First-principles data

1. gas-phase dissociative ionization e⁻ + AlMe(NMe2)2 → AlMe(NMe2) + NMe2⁺ (rearranged) + 2 e⁻: PBE0-D3(BJ)//ωB97X-D3(BJ) (remark: not checked against measurements) thermochemical onset at 0 K 9.58 eV
2. gas-phase DEA channel GeF₄(PH₃) + e⁻ → GeF₃(PH₃)⁻ (as loosely bound fragments) + F: CCSD(T)//ωB97X-D3(BJ) (remark: not checked against measurements) thermochemical onset at 0 K 1.45 eV
3. gas-phase ion-pair formation e⁻ + Ir(dmae) → Ir⁻ + dmae⁺ (rearranged) + e⁻, dmae: 2-dimethylaminoethoxo: CCSD(T)//ωB97X-D3(BJ) (remark: not checked against measurements) thermochemical onset at 0 K 6.60 eV
4. gas-phase dissociative ionization e⁻ + Bi(NMe2) → Bi + NMe2⁺ (rearranged) + 2 e⁻: ωB97M-V//ωB97X-D3(BJ) (remark: not checked against measurements; a ground state's spin is unsure) thermochemical onset at 0 K 7.32 eV
5. neutral THF loss from gaseous TiCl₄(thf) upon electron attachment to give TiCl₄⁻, thf: tetrahydrofuran: r2SCAN-D4//ωB97X-D3(BJ) (remark: not checked against measurements) thermochemical onset at 0 K -1.87 eV
6. gas-phase dissociative ionization e⁻ + Ti(C5Me5)H3 → TiH3⁺ (rearranged) + C5Me5 + 2 e⁻: B2GP-PLYP-D3(BJ)//ωB97X-D3(BJ) (remark: not checked against measurements) thermochemical onset at 0 K 11.27 eV
7. the gas-phase ion-pair formation e⁻ + InF3(NHMe2) → InF3⁻ + HNMe2⁺ + e⁻: CCSD(T)//ωB97X-D3(BJ) (remark: not checked against measurements) thermochemical onset at 0 K 7.56 eV
8. gas-phase dissociative ionization e⁻ + Si(NMe2)(OMe)2 → Si(OMe)2 + NMe2⁺ (rearranged) + 2 e⁻: B2GP-PLYP-D3(BJ)//ωB97X-D3(BJ) (remark: not checked against measurements) thermochemical onset at 0 K 7.69 eV
9. gas-phase dissociative ionization e⁻ + AsMe2(SiMe3) → AsMe2 + SiMe3⁺ + 2 e⁻: B2GP-PLYP-D3(BJ)//ωB97X-D3(BJ) (remark: not checked against measurements) thermochemical onset at 0 K 9.00 eV
10. the gas-phase dissociative ionization e⁻ + NbF4(NEtMe) → NbF3(NEtMe) + F⁺ + 2 e⁻: B2GP-PLYP-D3(BJ)//ωB97X-D3(BJ) (remark: not checked against measurements) thermochemical onset at 0 K 22.68 eV
11. gas-phase dissociative ionization e⁻ + GeCl2(SMe2) → GeCl(SMe2)⁺ + Cl + 2 e⁻: CCSD(T)//ωB97X-D3(BJ) (remark: not checked against measurements) thermochemical onset at 0 K 10.30 eV
12. ion-pair production in the gas phase (e + AlCl₂(OCH₂CF₃) → AlCl₂⁺ + OCH₂CF₃⁻ + e): CCSD(T)//ωB97X-D3(BJ) (remark: not checked against measurements) thermochemical onset at 0 K 10.44 eV
13. gas-phase electron-impact dipolar dissociation of Pt(CO)₂(C5H5N) to Pt(CO)₂⁻ + C5H5N⁺ + e⁻, py: pyridine: r2SCAN-D4//ωB97X-D3(BJ) (remark: not checked against measurements) thermochemical onset at 0 K 8.41 eV
14. gas-phase dissociative ionization e⁻ + MgCp(SiH3) → Mg(SiH3) + Cp⁺ + 2 e⁻: CCSD(T)//ωB97X-D3(BJ) (remark: not checked against measurements) thermochemical onset at 0 K 12.15 eV
15. gas-phase dissociative ionization e⁻ + Cu(acac)(PMe3) → Cu(acac)⁺ + PMe3 + 2 e⁻, acac: acetylacetonato: ωB97M-V//ωB97X-D3(BJ) (remark: not checked against measurements; the double hybrid and the other functionals disagree) thermochemical onset at 0 K 9.47 eV
16. the gas-phase dissociative ionization e⁻ + Mn(CF3)(CO)5 → Mn(CF3)(CO)4 + CO⁺ + 2 e⁻: B2GP-PLYP-D3(BJ)//ωB97X-D3(BJ) (remark: not checked against measurements) thermochemical onset at 0 K 15.82 eV